When SnGeSeTe (R3m) is calculated with PBE, the average electron effective mass is 0.31 m₀. We ran WC on PdPtNa4C4 (P-3m1) and found that its average electron effective mass is 0.18 m₀.